Computed values

* a 5-atom Ni cluster on bare NiAl(110), lowest form found, unreacted with the surface: RPBE (remark: the same calculation in r2SCAN+rVV10 missed its lab check; a larger cell may hold a lower, longer shape) binding energy of one atom to the rest of the adsorbed cluster, relative to an isolated adatom (positive if bound) 0.49 eV
* a 6-atom Mo cluster on Cu(100), lowest form found, unreacted with the surface: r2SCAN+rVV10 (remark: this method missed its lab check; rests on an intact structure that is metastable against reacting with the surface; the program warned about an electronic state) binding energy of one atom to the rest of the adsorbed cluster, relative to an isolated adatom (positive if bound) 2.60 eV
* Ru4 adsorbed on single-layer 1T-SnS2, lowest form found, unreacted with the surface: PBEsol (remark: the same calculation in r2SCAN+rVV10 missed its lab check; a much lower form may have been missed; rests on an intact structure that is metastable against reacting with the surface; the flat form isn't level) binding energy of one atom to the rest of the adsorbed cluster, relative to an isolated adatom (positive if bound) 2.37 eV, energy to split into supported clusters of 2 and 2 atoms 5.32 eV
* Pt_3 adsorbed on the (2×2) O(hcp)/Ru(0001) surface at 0.25 ML O coverage, lowest form found, unreacted with the surface: PBEsol (remark: the same calculation in r2SCAN+rVV10 missed its lab check; rests on an intact structure that is metastable against reacting with the surface) binding energy of one atom to the rest of the adsorbed cluster, relative to an isolated adatom (positive if bound) 0.74 eV
* adsorbed niobium cluster of 6 atoms on single-layer MoS2, lowest form found, unreacted with the surface: PBEsol (remark: the same calculation in r2SCAN+rVV10 missed its lab check; rests on an intact structure that is metastable against reacting with the surface) binding energy of one atom to the rest of the adsorbed cluster, relative to an isolated adatom (positive if bound) 3.47 eV, energy to split into supported clusters of 4 and 2 atoms 3.69 eV, energy to split into supported clusters of 3 and 3 atoms 3.24 eV
* a 5-atom Ni cluster on bare β-Si3N4(0001), lowest form found, unreacted with the surface: rev-vdW-DF2 (remark: the same calculation in r2SCAN+rVV10 missed its lab check; an atom lies within the surface; the surface is metastable, as it has a lower form) binding energy of one atom to the rest of the adsorbed cluster, relative to an isolated adatom (positive if bound) -0.13 eV
* adsorbed magnesium cluster of 4 atoms on single-layer WSe2, lowest form found, unreacted with the surface: r2SCAN+rVV10 (remark: this method missed its lab check; the program warned about an electronic state) binding energy of one atom to the rest of the adsorbed cluster, relative to an isolated adatom (positive if bound) 0.49 eV
* 5-atom Mo cluster adsorbed on Si(111) whose top Si atoms each carry one CH3, lowest form found, unreacted with the surface: rev-vdW-DF2 (remark: the same calculation in r2SCAN+rVV10 missed its lab check; an atom lies within the surface; may include a change of the surface itself; includes the cost of raising sunken adatoms to the surface; rests on an intact structure that is metastable against reacting with the surface) binding energy of one atom to the rest of the adsorbed cluster, relative to an isolated adatom (positive if bound) 2.27 eV
* cluster of 3 Ir atoms on the bare (010) surface of α-MoO3, lowest form found, unreacted with the surface: rev-vdW-DF2 (remark: the same calculation in r2SCAN+rVV10 missed its lab check; an atom lies within the surface) binding energy of one atom to the rest of the adsorbed cluster, relative to an isolated adatom (positive if bound) 0.70 eV
* clean GaAs(110) surface with an adsorbed Au_6 cluster, lowest form found, unreacted with the surface: PBEsol (remark: the same calculation in r2SCAN+rVV10 missed its lab check; may include a change of the surface itself; a larger cell may hold a lower, longer shape; the flat form isn't level) binding energy of one atom to the rest of the adsorbed cluster, relative to an isolated adatom (positive if bound) 1.23 eV
* clean TaC(100) surface with an adsorbed Ir_6 cluster, lowest form found, unreacted with the surface: RPBE (remark: the same calculation in r2SCAN+rVV10 missed its lab check; a larger cell may hold a lower, longer shape) binding energy of one atom to the rest of the adsorbed cluster, relative to an isolated adatom (positive if bound) 0.71 eV
* adsorbed titanium cluster of 4 atoms on single-layer WS2, lowest form found, unreacted with the surface: PBEsol (remark: the same calculation in r2SCAN+rVV10 missed its lab check; rests on an intact structure that is metastable against reacting with the surface) binding energy of one atom to the rest of the adsorbed cluster, relative to an isolated adatom (positive if bound) 1.15 eV, energy to split into supported clusters of 2 and 2 atoms 2.99 eV